{"formula": "Cr2PdNi3P3", "sg": "Amm2", "xc": "SevenNet-l3i5 (machine-learned potential)", "formation energy [eV per atom]": -0.54}
{"formula": "tetragonal Sc2SeI4", "sg": "No. 139", "xc": "r²SCAN", "formation energy [eV per atom]": -0.40}
{"formula": "monoclinic Al2Ga4AsP5", "sg": "No. 8", "xc": "GGA-PBEsol", "formation energy [eV per atom]": -0.43}
{"formula": "tetragonal GaIn2Zr", "sg": "No. 139", "xc": "TPSS", "formation energy [eV per atom]": -0.38}